First-principles data

Compound	System	Method	Remark	Result
amorphous oxide of Ga and Zn in the atomic ratio 2:1	O atom (bonded to 3 Ga; 2.63 Å from the defect) at an O vacancy holding two H (charge 0; as two H on metals; the missing O was bonded to 2 Ga and 1 Zn; nearest metals Ga at 1.7 Å, Zn at 1.8 Å, Ga at 2.1 Å, Ga at 3.0 Å and Ga at 3.3 Å)	LAK on r2SCAN geometries	such values missed their lab check; a learned potential made the glass	quadrupole coupling C_Q of ¹⁷O 5.03 MHz
amorphous oxide of In and Ga in the atomic ratio 1:5	O atom (bonded to 3 Ga; 3.18 Å from the defect) at interstitial H (charge -1; as a hydroxyl; nearest metals Ga at 2.4 Å, In at 2.6 Å, Ga at 2.6 Å, Ga at 2.9 Å and In at 3.2 Å)	HSE06 on r2SCAN geometries	such values missed their lab check; a learned potential made the glass; metals trap two of the electrons, and in HSE06 such forms are almost never as stable as charge +1; includes a lasting rearrangement of the glass	quadrupole coupling C_Q of ¹⁷O 6.79 MHz
amorphous Ga-Zn oxide (Ga:Zn = 5:1)	O atom (bonded to 3 Ga; 2.87 Å from the defect) at interstitial H (charge -1; as a hydroxyl; nearest metals Ga at 2.4 Å, Ga at 2.5 Å, Ga at 2.8 Å, Ga at 3.0 Å and Ga at 3.2 Å)	r²SCAN	such values missed their lab check; a learned potential made the glass; metals trap two of the electrons; includes a lasting rearrangement of the glass	quadrupole coupling C_Q of ¹⁷O 5.71 MHz; field-gradient asymmetry η 0.24
amorphous oxide with a metal composition of In:Ga:Zn = 2:3:1	O atom (bonded to 2 In, 1 Ga and 1 Zn; 2.76 Å from the defect) at an O vacancy holding two H (charge 0; as two H on metals; the missing O was bonded to 1 In and 2 Ga; nearest metals Ga at 2.0 Å, In at 2.1 Å, Ga at 2.5 Å, In at 3.0 Å and Ga at 3.4 Å)	LAK on r2SCAN geometries	such values missed their lab check; a learned potential made the glass	quadrupole coupling C_Q of ¹⁷O 4.48 MHz
amorphous oxide with a metal composition of In:Ga:Zn = 1:1:4	O atom (bonded to 1 Ga and 2 Zn; to 1 Ga and 3 Zn without the defect; 1.75 Å from the defect) at interstitial H (charge +1; as a hydroxyl; nearest metals Zn at 2.3 Å, Ga at 2.4 Å, Zn at 2.5 Å, Ga at 2.6 Å and Zn at 3.1 Å)	HSE06 on r2SCAN geometries	such values missed their lab check; a learned potential made the glass; includes a lasting rearrangement of the glass	quadrupole coupling C_Q of ¹⁷O 3.94 MHz
amorphous oxide of In and Ga in the atomic ratio 1:1	O atom (bonded to 2 In and 1 Ga; 3.07 Å from the defect) at interstitial H (charge -1; as a hydroxyl; nearest metals In at 2.4 Å, Ga at 2.4 Å, Ga at 2.5 Å, Ga at 2.8 Å and Ga at 3.1 Å)	LAK on r2SCAN geometries	such values missed their lab check; a learned potential made the glass; it may ionize in a larger cell; metals trap two of the electrons, and in HSE06 such forms are almost never as stable as charge +1; the sign means little, as η is near 1	quadrupole coupling C_Q of ¹⁷O 4.12 MHz
amorphous oxide with a metal composition of In:Ga:Zn = 1:4:1	O atom (bonded to 3 Ga; 2.80 Å from the defect) at an O vacancy (charge 0; the missing O was bonded to 1 In and 2 Ga; nearest metals Ga at 1.3 Å, In at 1.9 Å, Ga at 2.0 Å, Zn at 3.3 Å and Ga at 3.4 Å)	LAK on r2SCAN geometries	such values missed their lab check; a learned potential made the glass	quadrupole coupling C_Q of ¹⁷O 4.65 MHz
amorphous Ga-Zn oxide (Ga:Zn = 1:1)	O atom (bonded to 2 Ga and 1 Zn; 3.59 Å from the defect) at an O vacancy (charge +2; the missing O was bonded to 1 Ga and 3 Zn; nearest metals Ga at 2.2 Å, Zn at 2.7 Å, Zn at 2.8 Å, Zn at 2.8 Å and Zn at 3.1 Å)	r²SCAN	such values missed their lab check; a learned potential made the glass; includes a lasting rearrangement of the glass	quadrupole coupling C_Q of ¹⁷O 5.30 MHz; field-gradient asymmetry η 0.63
amorphous In-Ga-Zn oxide (In:Ga:Zn = 1:3:2)	O atom (bonded to 1 In, 1 Ga and 2 Zn at 1.91 to 2.16 Å), defect-free, quenched sample 8	r²SCAN	such values missed their lab check; a learned potential made the glass	quadrupole coupling C_Q of ¹⁷O 3.42 MHz; field-gradient asymmetry η 0.57
amorphous In-Ga-Zn oxide (In:Ga:Zn = 2:1:2)	O atom (bonded to 1 In, 1 Ga and 1 Zn at 1.79 to 2.14 Å), defect-free, quenched sample 7	r²SCAN	such values missed their lab check; a learned potential made the glass; the sign means little, as η is near 1	quadrupole coupling C_Q of ¹⁷O 4.18 MHz; field-gradient asymmetry η 0.92
amorphous oxide of In and Zn in the atomic ratio 1:1	O atom (neighbours Zn at 2.04 Å (which has 3 O), In at 2.10 Å (6 O), In at 2.15 Å (5 O); 2.36 Å from the defect) at an O vacancy with one H 2.2 Å away (charge -1; as H on metal; the missing O was bonded to 2 In and 1 Zn; the metals nearest to the vacant site are Zn at 1.7 Å, In at 1.7 Å, In at 1.9 Å, Zn at 3.1 Å and Zn at 3.5 Å)	r²SCAN	such values missed their lab check; a learned potential made the glass; it may ionize in a larger cell; metals trap two of the electrons, and in HSE06 such forms are almost never as stable as charge +1	quadrupole coupling C_Q of ¹⁷O 4.86 MHz; field-gradient asymmetry η 0.36
amorphous form of In2O3	O atom (bonded to 3 In at 2.09 to 2.16 Å) (the lower in coupling of 2 such), quenched structure 7, no defects	r²SCAN	such values missed their lab check; a learned potential made the glass; the sign means little, as η is near 1	quadrupole coupling C_Q of ¹⁷O -3.20 MHz; field-gradient asymmetry η 1